Computed values

DFT (PBEsol) predicts that monoclinic Y2Si3N6 (C2/m) has a bulk modulus of 145 GPa.

GFN1-xTB (tight binding) predicts that monoclinic ordered Ga0.75Al0.25Sb0.25P0.75 (Pm) has a bulk modulus of 67 GPa.

DFT (PBEsol) predicts that Y2ScAg3O6 (C2/m) has a bulk modulus of 123 GPa.

DFT (PBEsol) gives cubic HfAuCuZn (F-43m) a bulk modulus of 152 GPa.